Calculated properties

compound; symmetry; case; method; remark; result
CdZn3Se2Te2; R3m; neutral Se vacancy (next to 4 Zn), 32-atom cell; HSE06; -; "calculated largest eigenvalue gap in the neighborhood of the Fermi level 1.548 eV; calculated energy gap between occupied and unoccupied states 1.548 eV"
BaIrAlO6; P312; (11-20) surface, 10.1 Å film; vdW-DF-cx; -; ionization energy 5.67 eV
orthorhombic Co₃Ni₅; Pmm2; neutral vacancy on the Ni sublattice (VNi) (site 2 of 5), supercell of 32 atoms; r²SCAN; -; "electronic DOS in a window of about ±0.4 eV centered on the Fermi energy 0.998 states/eV per atom; spin polarization near EF -72.62 %; net spin magnetization integrated over the cell 36.39 μ_B; maximum site-projected spin moment 1.986 μ_B"
hexagonal PtSc₆Te₂(10-10); P-62m; 13.4 Å thick; r²SCAN; -; "⟨dNN⟩ 2.813 Å; distance between the top and bottom atomic planes of the slab 11.34 Å; smallest interatomic separation 2.605 Å"
tetragonal Ge₃LaPt(100); I4mm; 9.0 Å thick; HISS; doubtful; electronic DOS in a window of about ±0.2 eV centered on the Fermi energy 0.203 states/eV per atom
GeSc2Te4; I-4; -; PET-MAD-S 1.6 (machine-learned potential); -; mean atomic volume 37.6 A^3/atom
rhombohedral ordered PbS₀.₅Se₀.₂₅Te₀.₂₅; R-3m; substitutional Ga on the Pb site (GaPb) (next to 3 S and 3 Se), 1 of 16 replaced; PBEsol; -; substitution energy 0.96 eV
trigonal CNNbTa; P3m1; -; HSE06; -; electronic DOS in a window of about ±0.4 eV centered on the Fermi energy 0.300 states/eV per atom